When a C dangling bond (backed by three Si) with added H near the interface of nitrided SiO2 on 4H-SiC(11-20) (0.8 Å deep in the 4H-SiC, measured from interface 1) is calculated with HSE06 (remark: one site in one model; a lower structure may be missing; this method missed its lab check), the H trapping energy relative to the H interstitial 6.8 Å into 4H-SiC (positive = bound), E<sub>F</sub> = E<sub>V</sub> of 4H-SiC is 2.85 eV, the ΔE<sub>b</sub> (positive if bound) with respect to H_i 6.8 Å deep in the 4H-SiC, E<sub>F</sub> at midgap(4H-SiC) is 4.42 eV and the binding energy (positive if bound) relative to interstitial H 6.8 Å into the 4H-SiC, Fermi level at the CBM of 4H-SiC is 1.80 eV.